1. ScAlO3 (R3, #146): DFT (PBE) (remark: doubtful: the result may have an error that comes from the set-up or the analysis) d_avg (Sc site to first-shell neighbours) 2.089 angstrom
2. Be2Gd2O5 (C2/c, #15): PBE+U volume 11 Å^3/atom